Simulation summary

Formula  System  Theory  Remark  Result
free pair of neutral bromine and silver atoms  lowest electronic state found, relative to the separate atoms  scalar-relativistic Hartree-Fock  not checked against measurements  interaction energy (0.7 Å apart) 804.3 eV; interaction energy (0.8 Å apart) 497.7 eV; interaction energy (0.9 Å apart) 305.0 eV; interaction energy (1 Å apart) 186.9 eV; interaction energy (1.1 Å apart) 116.4 eV; interaction energy (1.2 Å apart) 73.88 eV
Σ13 (510)[001] symmetric tilt grain boundary in diamond-cubic C  -  DFT (r2SCAN)  not checked against measurements  work of cleaving the perfect crystal on the boundary's planes 10.95 J/m²
a-InGaZnO4 model prepared by cooling at 270 K/ps  O atom (bonded to 1 In and 2 Zn at 1.87 to 2.03 Å), defect-free, quenched sample 3  HSE06 on r²SCAN geometries  such values missed their lab check; a learned potential made the glass; the sign means little, as η is near 1  quadrupole coupling C_Q of ¹⁷O 4.47 MHz
Mo(110), with half a layer of O in threefold hollows (2×1)  C atom (bonded to 2 C and N) of intact adsorbed aniline, coverage 0.89 per nm²  PBEsol ΔSCF on r²SCAN+rVV10 geometries  its lab check passed, but had no case like this  core-level C 1s binding energy (from the Fermi level, calibrated to one measured line) 285.61 eV